Simulation summary

*AlH(CH₃)₂ + *ScBr₃ → *AlH(CH₃)₂Br + *ScBr₂ on the mixed Al/Sc-terminated Al₃Sc(111) surface by rev-vdW-DF2 (remark: this method puts whole depositions too far uphill) → energy of reaction with all species adsorbed separately 0.85 eV
reaction C₂H₄* + O* → CH₂CH* + OH* on the Ru(101̄5) surface by optB88-vdW//rev-vdW-DF2 (remark: not checked against measurements) → energy of reaction with all species adsorbed separately 0.49 eV
SiH₂I(a) → SiHI(a) + H(a) on CoSi(100)-Co/Si by RPBE//rev-vdW-DF2 (remark: not checked against measurements; a bond is so stretched that an adsorbate may be little more than its pieces) → energy of reaction with all species adsorbed separately 0.26 eV
reaction Hdmap* → dmap* + H* on Al/Ni-terminated NiAl(110), Hdmap: 1-dimethylamino-2-propanol, dmap: 1-dimethylamino-2-propoxide by RPBE//rev-vdW-DF2 (remark: not checked against measurements) → energy of reaction with all species adsorbed separately -0.14 eV
surface reaction SiCl₃I_ad → SiCl₃_ad + I_ad on Si-precovered, Si-terminated C54-TiSi₂(111) (8.8 Si_ad nm⁻²), 1.36 nm² of surface per periodic cell by optB88-vdW//rev-vdW-DF2 (remark: not checked against measurements) → energy of reaction with all species adsorbed separately -0.77 eV
reaction Ir(acac)(CO)* → Ir(acac)* + CO* on Si-terminated IrSi(011) (axes b < a < c), acac: acetylacetonate by optB88-vdW//rev-vdW-DF2 (remark: this method puts whole depositions too far uphill) → energy of reaction with all species adsorbed separately 0.87 eV
amorphous Si3N4 with 4.3 NH2 and 4.3 NH per nm², reaction N-H* + HfCl4 → N-HfCl3* + HCl at a full inhibitor layer of butyltrihydroxysilane (bound by Si(nBu)(OH)3 + NH2* → SiC4H11O3* + NH3; 3.4 per nm²), less one molecule per cell,, 1.16 nm² cell by ωB97M-V//r2SCAN+rVV10 (remark: not checked against measurements; its edge-sharing tetrahedra may be unusually reactive; one patch of a glass that a learned potential made; the reference layer relaxed to a lower form; the slab has a lower form) → ΔE, separated reactants → adsorbed products -0.14 eV
H-terminated Si(110) (one H per surface Si atom), etch step (*Si)(*SiH)SiF2 + H2O2(g) → (*Si)SiF2(OH) + *SiH(OH) (H2O2 breaking the Si-Si chain bond; once the site has reacted with 1 HF), computational cell spanning 1.25 nm² in the surface plane by HSE06-D3(BJ)//r2SCAN+rVV10 (remark: not checked against measurements) → energy change on forming the product from the separated reactants -4.69 eV, E(product) − E(separated reactants) at the best site found -4.76 eV
Ir(CH₂CHCH₂)(CO)₃(a) → Ir(CH₂CHCH)(CO)₃(a) + H(a) on IrAl(110)-Al/Ir by rev-vdW-DF2 (remark: this method puts whole depositions too far uphill) → energy of reaction with all species adsorbed separately 0.08 eV
CH₃NHCH₂CH(a) → CH₃NCH₂CH(a) + H(a) on NiSi(111)-Ni/Si by RPBE//rev-vdW-DF2 (remark: not checked against measurements) → energy of reaction with all species adsorbed separately -0.49 eV
bare (110) face of tungsten, reaction Mo(NtBu)2(NMe2)2 → Mo(NtBu)2(NMe2)* + NMe2* (Mo(NtBu)2(NMe2)2 = bis(tert-butylimido)bis(dimethylamido)molybdenum) at a full inhibitor layer of trimethoxy(propyl)silane (bound by Si(nPr)(OMe)3 → SiC5H13O2* + CH2O* + ½ H2; 2.0 per nm²), cell footprint 1.48 nm² by r2SCAN+rVV10 (remark: not checked against measurements; a product has no bond to the surface, and might desorb; the inhibitors move aside, over an unknown barrier) → ΔE, separated reactants → adsorbed products 0.78 eV
C₂H₂* dissociation to 2 CH* on Cu(111) by optB88-vdW//rev-vdW-DF2 (remark: not checked against measurements) → energy of reaction with all species adsorbed separately 1.81 eV
reaction C2H5* → CH3CH* + H* on Si-terminated ZrSi2(021) (axes c < a < b) by r2SCAN+rVV10//rev-vdW-DF2 (remark: not checked against measurements) → energy of reaction with all species adsorbed separately 0.34 eV
non-crystalline SiO₂ with 4.1 surface OH groups per square nanometer, reaction O-H* + Hf(NMe2)4 → O-Hf(NMe2)3* + HNMe2 (Hf(NMe2)4 = tetrakis(dimethylamido)hafnium) at a full inhibitor layer of dichlorodimethylsilane (bound by SiMe2Cl2 + H* → SiC2H6Cl* + HCl; 2.8 per nm²), cell footprint 1.45 nm² by rev-vdW-DF2//r2SCAN+rVV10 (remark: not checked against measurements; one patch of a glass that a learned potential made; the slab has a lower form) → ΔE, separated reactants → adsorbed products -0.94 eV, net reaction energy with reactants and products at infinite separation -0.72 eV
CH₃C(CH)CH₃(a) → CH₃C(C)CH₃(a) + H(a) on CoAl(110)-Al/Co by r2SCAN+rVV10//rev-vdW-DF2 (remark: not checked against measurements; the slab's lower magnetic state isn't used) → energy of reaction with all species adsorbed separately -0.76 eV
amorphous Si₄₄N₆₂H₂₆ (a model of SiN:H at 20 at.% H concentration), reaction Si-H + HBr → Si-Br + H2 of one molecule with one Si-H bond, single representative site, d(Si–H) = 1.48 Å, attacked Si coordination: 2 H + 2 N, leaving H coordination: 1 Si by PBE0-D3(BJ) on r2SCAN+rVV10 geometries (remark: the same calculation in r2SCAN+rVV10 missed its lab check on reaction energies; the glass is a bond-switching model) → reaction energy E_rxn (w.r.t. the isolated molecule and bare glass, by-product outgassed, negative if downhill) -0.32 eV
otherwise H-covered Si0.5Ge0.5(001)-2×1, strained to the lattice of Si (−2.0%), reaction Cl* + H* → HCl(g) (recombinative desorption) at neighbouring atoms of two dimers in one row (Si-Cl and Si-H), 2.36 nm² cell by HSE06-D3(BJ)//r2SCAN+rVV10 (remark: not checked against measurements; one random arrangement of the alloy) → E_rxn to fully separated products 3.22 eV, energy of reaction to the adsorbed products (desorption not included) 2.92 eV, product desorption energy 0.31 eV
decomposition of adsorbed CHCHCHCHC to adsorbed CHCHCHC and adsorbed CH on Al/Rh-terminated RhAl(110) by r2SCAN+rVV10//rev-vdW-DF2 (remark: not checked against measurements) → energy of reaction with all species adsorbed separately 0.62 eV
non-crystalline HfO₂ with 6.7 surface OH groups per square nanometer, reaction C6H11O* + H2 → C6H12O + H* at a full inhibitor layer of 3-hexyne (bound by hexyne + H* → C6H11*; 2.5 per nm²), cell footprint 1.19 nm² by rev-vdW-DF2//r2SCAN+rVV10 (remark: r2SCAN+rVV10 missed its lab check on layers' densities and losses; one patch of a glass that a learned potential made; the reference surface relaxed to a lower form) → ΔE, separated reactants → adsorbed products 1.08 eV, net reaction energy with reactants and products at infinite separation 2.14 eV, by-product desorption energy 1.06 eV
decomposition of adsorbed Ti(NH₂)(HI)I₃ to adsorbed Ti(NH₂)I₃ and adsorbed HI on N/Ti-terminated TiN(100) by rev-vdW-DF2 (remark: this method puts whole depositions too far uphill; a pose with a barely broken bond is lower) → energy of reaction with all species adsorbed separately -1.24 eV
the reaction MoH2Cp2* → MoH2(Cp)* + (Cp)* on Si-terminated tetragonal MoSi2(112) by RPBE//rev-vdW-DF2 (remark: this method puts whole depositions too far uphill; the surface itself rearranges) → energy of reaction with all species adsorbed separately -1.10 eV
Al(CH₃)₃(a) + MoOCl₃(a) → Al(CH₃)₃Cl(a) + MoOCl₂(a) on a Mo(110) surface by r2SCAN+rVV10//rev-vdW-DF2 (remark: this method puts whole depositions too far uphill; a pose with a barely broken bond is lower) → energy of reaction with all species adsorbed separately 1.07 eV
native-oxide model for ruthenium consisting of a disordered RuO₂ layer on Ru(0001) with 3.8 OH per square nanometre, reaction MoOCl4 → MoCl4* + O*, cell footprint 1.57 nm² by rev-vdW-DF2//r2SCAN+rVV10 (remark: not checked against measurements; its electronic state is in doubt; one patch of a glass that a learned potential made; the product is barely a minimum; the reference surface relaxed to a lower form; the surface rearranged as it relaxed) → ΔE, separated reactants → adsorbed products -1.01 eV
amorphous silicon oxycarbide with 9% C and no H (modelled as Si42C10O64), reaction Si-C + H2 → Si-H + H-C of one molecule with one Si-C bond, mean over 3 typical bonds by r2SCAN+rVV10 (remark: this method missed its lab check on reaction energies; the glass is a bond-switching model) → reaction energy relative to the gas-phase molecule and the pristine glass (negative = exothermic) 1.12 eV